Simulation summary

| Compound | System | Functional | Remark | Thermodynamic charge transition level ε(+1/0) referenced to the Al$_{0.25}$Ga$_{0.75}$N valence band maximum [eV] |
|---|---|---|---|---|
| V_O near the Al$_2$O$_3$/Al$_{0.25}$Ga$_{0.75}$N(0001) interface | a-Al$_2$O$_3$/Al$_{0.25}$Ga$_{0.75}$N(000$\bar{1}$) N-face, interface 2, 3.9 Å into the a-Al$_2$O$_3$, site bonded to 4 Al | TASK | one site in one model; a metastable level in HSE06; the glass itself may hold the carrier; the same calculation in HSE06 missed its lab check | 2.96 |